Compound	Space group	System	Functional	Remark	Result
HfAl$_{2}$BaO$_{6}$	P4/mmm	-	DFT (r2SCAN)	-	E$_{form}$ -3.19 eV/atom
Co3Ag	Pmmm	+3% biaxial strain in the (001) plane	DFT (PBEsol)	-	net spin moment 1.27 μB per atom
Sn$_{3}$Sb$_{4}$	P6$_{3}$/m	-	DFT (PBE)	-	V/N 40.0 A^3/atom
GeSiN$_{2}$O	Cm	[010] axis strained uniaxially by +2%	DFT (LDA)	doubtful	m$_{h}$* (harmonic average over directions) 2.422 mₑ